Calculated properties

| crystal | symmetry | functional | result |
|---|---|---|---|
| SnGa2Ni9 | P4/mmm, tetragonal | r2SCAN meta-GGA | logarithmic volume derivative of the magnetic moment 1.31; incompressibility K 196 GPa |
| NiPbK2O4 | C2, monoclinic | HSE06 hybrid DFT | max abs(m) in Ni atomic spheres 1.64 Bohr magnetons |
| Mg30CoVO32 | P4/mmm | r2SCAN+U | V_zz(Co) 9.69 ×10²¹ V/m²; η of the EFG at Co 0.75; Co quadrupolar coupling constant C_Q (absolute value) 98.4 MHz; Co NQR frequency ν_NQR (highest line) 19.8 MHz; V_zz(V) -0.21 ×10²¹ V/m²; η of the EFG at V 0.98 |
| MgSr2SbO6 | Fm-3m, cubic | r2SCAN meta-GGA | mean atomic spin moment of oxygen including its induced spin density 0.16 Bohr magnetons |
| In4Ba5 | C2/m, monoclinic | r2SCAN meta-GGA | distance between nearest indium atoms 2.87 Å; first-neighbor distance r(Ba–In) 3.49 Å |
| In2Ba3Si3 | Cmcm, orthorhombic | r2SCAN meta-GGA | orbital-resolved DOS at E_F for Ba 5d (eV⁻¹ per Ba atom) 0.24; orbital-resolved DOS at E_F for In 5s (eV⁻¹ per In atom) 0.016; orbital-resolved DOS at E_F for In 5p (eV⁻¹ per In atom) 0.075; orbital-resolved DOS at E_F for Si 3p (eV⁻¹ per Si atom) 0.20 |
| Zr2Br3Cl | Pmn21, orthorhombic | r2SCAN+rVV10 shifted to the HSE06 gap | index of refraction along a at a wavelength of 589 nm 3.11; refractive index along the b axis at 589 nm 3.29; refractive index n_c at 589 nm 2.37 |
| Pt2Sc3Y2 | C2/m, monoclinic | r2SCAN meta-GGA | per-atom electron population of the occupied Y(4d) states 2.1; band center ε_4d − E_F of occupied Y states -1.58 eV; per-atom electron population of the occupied Sc(3d) states 1.8; band center ε_3d − E_F of occupied Sc states -1.80 eV; per-atom electron population of the occupied Pt(5d) states 9.0; band center ε_5d − E_F of occupied Pt states -3.88 eV |
| ZnNi4O6 | Cmcm | r2SCAN+U | magnetic moment per atom 0.18 μB/atom |
| AgSe4 | P21/c | r2SCAN+rVV10 | imaginary part of the dielectric constant due to interband transitions at 3 eV 3.7; imaginary part of the dielectric constant due to interband transitions at 5 eV 6.2 |
| NpB4 | P4/mbm, tetragonal | r2SCAN meta-GGA | mean atomic volume 10.3 Å³/atom |
| InIr5Mg6 | Cmmm, orthorhombic | r2SCAN meta-GGA | L* value 84; CIE 1976 a* coordinate -2; b* (CIELAB color) 7; C* (CIELAB color) 8 |
| PdIr2CoLa6 | R3, rhombohedral | r2SCAN meta-GGA | wavelength of the reflectance dip 430 nm; reflectance at the dip 45 % |
| AlPd2Y3 | P4/mmm, tetragonal | r2SCAN meta-GGA | first-neighbor distance r(Y–Pd) 3.00 Å; first-neighbor distance r(Y–Al) 3.15 Å |
| La2(CN2)NBr | Cmmm | r2SCAN meta-GGA | energy above the ground-state hull 0.0 meV/atom; atomization energy per atom 5.97 eV/atom; theoretical density 5.20 g/cm^3 |
| Al4Pt2Ti | R-3m, rhombohedral | r2SCAN meta-GGA | formation enthalpy -0.93 eV/atom |